[r²SCAN+rVV10] Ba6Te3SCl2 (space group No. 12): E_form = -2.19 eV per atom
[DFT-r2SCAN] Fe4Rh15Ir (space group No. 123): magnetic moment per atom = 0.00 Bohr magnetons per atom
[DFT-r2SCAN] HfZr2C3 (space group No. 164): optical absorption per unit volume of a small spherical particle in water between 400 and 700 nm = 16 μm²/μm³, optical absorption per unit volume of a small spherical particle in water between 700 and 1350 nm = 6.6 μm²/μm³
[DFT-HSE06] K4Pa3TaN8 (space group No. 166): calculated electronic band gap = 2.72 eV
[r²SCAN+rVV10] CoIrBi6 (space group C2/m): atomic volume = 27.3 Å³/atom
[DFT-r2SCAN] LaPtSiN (space group No. 129): optical absorption per unit volume of a small spherical particle in water between 400 and 700 nm = 14 μm²/μm³, optical absorption per unit volume of a small spherical particle in water between 700 and 1350 nm = 12 μm²/μm³
[DFT-r2SCAN] Ni2CoGe (space group I4/mmm): magnitude of the Ge quadrupole coupling constant = 1.53 MHz, highest Ge NQR frequency = 0.255 MHz
[r²SCAN+U+rVV10] Rb2CuCoBr6 (space group No. 2): d_NN(Cu–Br) = 2.44 Å, d_NN(Co–Br) = 2.49 Å, d_NN(Rb–Br) = 3.46 Å
[DFT-r2SCAN] Mg4TaRh5 (space group No. 123): hyperbolic bandwidth = 0.00 eV, mean imaginary part of the interband dielectric function from 800 to 2500 nm = 40
[r²SCAN+rVV10] BaCdAsI (space group No. 166): splitting of the top two valence bands = 0.00 eV
[r²SCAN+U] InCrF5 (space group No. 71): m_e* = 0.85 m_e
[r²SCAN shifted to the HSE06 gap with spin–orbit coupling] Na6BaI8 (space group No. 225): direct-transition absorption onset at α = 10 × 10⁴ cm⁻¹ = 5.06 eV, α_dir(589 nm) = 0.00 per μm, maximum theoretical PV efficiency for a 0.5-micrometer-thick absorber (direct absorption only) = 0.0 %
[r²SCAN+rVV10 shifted to the HSE06 gap] NaCdCl3 (space group No. 148): refractive index for 589 nm light polarised normal to the c axis = 1.77, real part of the refractive index for E ∥ c at 589 nm = 1.75
[r²SCAN+rVV10 shifted to the HSE06 gap] Li2AgCuBr4 (space group Pmn21): refractive index along the a axis at 589 nm = 1.87, refractive index along the b axis at 589 nm = 1.86, real part of the refractive index for E ∥ c at 589 nm = 1.87
[DFT-r2SCAN] Gd2WO6 (space group No. 13): magnetic moment per atom = 0.00 Bohr magnetons per atom
[r²SCAN+rVV10] Tl2AcScTe4 (space group No. 10): d_NN(Sc–Te) = 2.99 Å, d_NN(Ac–Te) = 3.27 Å, d_NN(Tl–Te) = 3.34 Å